Within G0W0 with spin-orbit coupling, NH4GaSiO4 in Pna2_1, no. 33 is found to have a calculated band gap of 7.5 eV.